Computed values

| crystal | case | method | remark | result |
|---|---|---|---|---|
| hydroxylated (-111) surface of monoclinic HfO2 with 2.3 terminal and 2.3 bridging OH groups per nm² | Cl atom (in Cl5W; bonded to W; Cl-W 2.32 Å; one of 2 alike) of reacted WCl6 (split into Cl5W (on Hf and O) and Cl (on Hf)), adsorbed at an areal density of 0.76/nm² | r2SCAN ΔSCF on r2SCAN+rVV10 geometries | not checked against measurements; other products may be lower | Cl 2p3/2 CLS in the initial-state approximation, relative to Cl bonded to W in isolated WCl6 molecules -1.04 eV |
| clean NiAl(110) surface | Cl atom (bonded to Ta) of intact adsorbed TaCl5, adsorbed at an areal density of 1.08/nm² | r2SCAN ΔSCF on r2SCAN+rVV10 geometries | not checked against measurements | initial-state part of the Cl 2p3/2 shift (relative to Cl bonded to Ta in gaseous TaCl5, a mean over 5 such atoms, after adding the adsorbate-free surface's work function) -1.35 eV |
| clean Si-Co-Si trilayer-terminated CoSi2(111) | Cl atom (bonded to Mo) of intact adsorbed MoOCl4, adsorbed at an areal density of 0.91/nm² | r2SCAN ΔSCF on r2SCAN+rVV10 geometries | not checked against measurements; partly dissociated, with a bond stretched by over 18%; at best metastable, as a reacted form is lower | Cl 2p3/2 BE shift, initial-state part (adsorbate-free surface WF added, reference: Cl bonded to Mo in gas-phase MoOCl4) -0.89 eV |
| pristine aluminum (111) substrate | Cl atom (bonded to Ta; Cl-Ta 2.37 Å) of intact adsorbed TaCl5, adsorbed at an areal density of 0.91/nm² | r2SCAN ΔSCF on r2SCAN+rVV10 geometries | not checked against measurements | initial-state part of the Cl 2p3/2 shift (relative to Cl bonded to Ta in gaseous TaCl5, a mean over 5 such atoms, after adding the adsorbate-free surface's work function) -2.41 eV |